DFT results

| formula | case | theory | remark | thermodynamic threshold (T = 0 K) [eV] |
|---|---|---|---|---|
| gas-phase DEA reaction TaOF3 + e⁻ → TaOF2⁻ + F | - | r²SCAN-D4//ωB97X-D3(BJ) | not checked against measurements | 4.98 |
| the gas-phase dissociative electron attachment e⁻ + GaH(OMe) → Ga(OMe) + H⁻ | - | CCSD(T)//ωB97X-D3(BJ) | not checked against measurements | 0.29 |
| dissociative electron attachment to gas-phase Ge(NCO)4 forming NCO⁻ and Ge(NCO)3 | - | B2GP-PLYP-D3(BJ)//ωB97X-D3(BJ) | not checked against measurements | 0.66 |
| e + Ir(N2) → N2+ + Ir- + e (ion-pair production, gas phase) | - | ωB97M-V//ωB97X-D3(BJ) | not checked against measurements; unsure, as CCSD(T) disagrees | 15.37 |
| the gas-phase dissociative electron attachment e⁻ + HiPr-amd → (CH3)2CHNC(CH3)NH + iPr⁻ | parent molecule: N,N'-diisopropylacetamidine | B2GP-PLYP-D3(BJ)//ωB97X-D3(BJ) | not checked against measurements | 3.78 |
| the gas-phase dissociative ionization e⁻ + Ni(CO)3(SMe2) → Ni(CO)3⁺ + Me2S + 2 e⁻ | - | PBE0-D3(BJ)//ωB97X-D3(BJ) | not checked against measurements; the double hybrid and the other functionals disagree | 8.70 |
| the gas-phase dissociative ionization e⁻ + RhCp(CNMe) → Rh(CNMe) + Cp⁺ + 2 e⁻ | CNMe: methyl isocyanide | ωB97M-V//ωB97X-D3(BJ) | not checked against measurements; a ground state's spin is unsure | 11.17 |
| the gas-phase ion-pair formation e⁻ + Ir(EtCp)(C2H4) → Ir(EtCp)⁻ + C2H4⁺ + e⁻ | - | r²SCAN-D4//ωB97X-D3(BJ) | not checked against measurements | 12.05 |
| gas-phase dissociative ionization e⁻ + Mo(OMe) → Mo + OCH3⁺ (rearranged) + 2 e⁻ | - | B2GP-PLYP-D3(BJ)//ωB97X-D3(BJ) | not checked against measurements | 10.31 |
| I-atom loss on electron ionization of gaseous GeCl3I (products: GeCl3⁺ + I + 2 e⁻) | - | B2GP-PLYP-D3(BJ)//ωB97X-D3(BJ) | not checked against measurements | 11.03 |
| dissociative electron attachment to gas-phase CF3COOH forming OH⁻ and CF3CO | parent molecule: trifluoroacetic acid | B2GP-PLYP-D3(BJ)//ωB97X-D3(BJ) | not checked against measurements | 2.84 |
| gas-phase DEA reaction WFCl + e⁻ → WF⁻ + Cl | - | B2GP-PLYP-D3(BJ)//ωB97X-D3(BJ) | not checked against measurements; a ground state's spin is unsure | 3.76 |
| dissociative electron capture by gaseous MnCl(CO)3 to form the MnCl(CO)2⁻ anion and neutral CO | - | ωB97M-V//ωB97X-D3(BJ) | not checked against measurements; the double hybrid and the other functionals disagree; a ground state's spin is unsure; spin-contaminated | -0.99 |
| the gas-phase dissociative ionization e⁻ + WHCl4 → WCl4⁺ + H + 2 e⁻ | - | CCSD(T)//ωB97X-D3(BJ) | not checked against measurements | 10.04 |
| the gas-phase ion-pair formation e⁻ + Al(NCO) → Al⁺ + NCO⁻ + e⁻ | - | r²SCAN-D4//ωB97X-D3(BJ) | not checked against measurements | 7.95 |
| the gas-phase ion-pair formation e⁻ + BF(OH) → BF⁺ + OH⁻ + e⁻ | - | ωB97M-V//ωB97X-D3(BJ) | not checked against measurements | 13.29 |
| gas-phase dissociative ionization e⁻ + acnac → CH3CCHC(O)CH3⁺ + NMe + 2 e⁻ | parent molecule: the neutral radical of the 4-methylamino-3-penten-2-onato ligand | B2GP-PLYP-D3(BJ)//ωB97X-D3(BJ) | not checked against measurements | 11.38 |
| gas-phase ion-pair formation e⁻ + MoCl(OEt) → Mo(OEt)⁺ + Cl⁻ + e⁻ | - | B2GP-PLYP-D3(BJ)//ωB97X-D3(BJ) | not checked against measurements | 7.80 |
| dissociative electron capture by gaseous B(CF3)Cl2 to form the BCl2⁻ anion and neutral CF3 | - | r²SCAN-D4//ωB97X-D3(BJ) | not checked against measurements | 2.84 |
| gas-phase dissociative ionization e⁻ + SiEt(NMe2)3 → Si(NMe2)3⁺ + C2H5 + 2 e⁻ | - | r²SCAN-D4//ωB97X-D3(BJ) | not checked against measurements | 8.35 |
| the gas-phase dissociative ionization e⁻ + CoCl2(OMe2) → CoCl2 + Me2O⁺ + 2 e⁻ | - | r²SCAN-D4//ωB97X-D3(BJ) | not checked against measurements | 10.29 |
| gas-phase electron-impact dissociative ionization AlH(SH) + e⁻ → H⁺ + Al(SH) + 2e⁻ | - | ωB97M-V//ωB97X-D3(BJ) | not checked against measurements | 15.08 |
| gas-phase DEA reaction BH(CO) + e⁻ → B(CO)⁻ + H | - | PBE0-D3(BJ)//ωB97X-D3(BJ) | not checked against measurements | 2.69 |
| gas-phase ion-pair formation e⁻ + CHCl=CHCl → CHClCH⁺ (rearranged) + Cl⁻ + e⁻ | parent molecule: (Z)-1,2-dichloroethylene | CCSD(T)//ωB97X-D3(BJ) | not checked against measurements | 8.49 |